Computed values

Crystal; Symmetry; System; Method; Remark; Result
Ba2TiS4; P21/m; self-trapped hole; r2SCAN+rVV10; -; "trapping energy E_trap 0.19 eV; level position above the VBM 0.65 eV; structural distortion energy ΔE_dist 0.46 eV"
BaGa2Ge2O8; P21/c, #14; self-trapped electron polaron; r²SCAN; no self-trapped carrier was found; trapping energy E_trap 0.00 eV
Ti2SnO6; P-31m; self-trapped electron; r²SCAN; no self-trapped carrier was found; trapping energy E_trap 0.00 eV
K2LiAlH6; R-3m, #166; hole self-trapping; r²SCAN; -; "trapping energy E_trap 0.03 eV; level position above the VBM 0.76 eV; structural distortion energy ΔE_dist 0.73 eV"
AgGaGeS4; I-4, #82; self-trapped electron polaron; r²SCAN; -; "trapping energy E_trap 0.24 eV; E_c − E_t 1.18 eV; structural distortion energy ΔE_dist 0.94 eV; hopping energy barrier E_hop 0.24 eV"
MgZnSe2; Pmc21, #26; self-trapped electron polaron; r2SCAN+rVV10; no self-trapped carrier was found; trapping energy E_trap 0.00 eV
InGaN2; Pmc21, #26; hole self-trapping; r²SCAN; no self-trapped carrier was found; trapping energy E_trap 0.00 eV
orthorhombic GeS; Pnma, #62; hole self-trapping; r2SCAN+rVV10; no self-trapped carrier was found; trapping energy E_trap 0.00 eV